Q: What does HISS give for V_O near the orthorhombic HfO₂(100)/amorphous SiO₂ interface (0.3 Å into the orthorhombic HfO2 from interface 2, at a site bonded to 2 Hf + 1 Si) (remark: one site in one model; a metastable level in HSE06; a nearby site is lower; a lower state of another sort isn't counted; the same calculation in HSE06 missed its lab check)?
A: The defect charge transition energy (+1/0) above the valence band edge of orthorhombic HfO₂ is 3.19 eV.

Task: estimate the HSE06 result for V_O near the orthorhombic HfO₂(100)/amorphous Al₂O₃ interface (5.8 Å into the orthorhombic HfO2 from interface 2, at a site bonded to 3 Hf) (remark: one site in one model; this method missed its lab check).
Answer: defect charge transition energy (+2/+1) above the valence band edge of orthorhombic HfO₂ 3.69 eV, ε(+2/+1) below the CBM of orthorhombic HfO₂ 2.35 eV, Et − Ev (+2/+1), a-Al₂O₃ 3.12 eV, thermodynamic transition level (+2/+1), energy below the conduction band minimum of amorphous Al₂O₃ 2.31 eV, defect charge transition energy (+1/0) above the valence band edge of orthorhombic HfO₂ 4.14 eV and ε(+1/0) below the CBM of orthorhombic HfO₂ 1.89 eV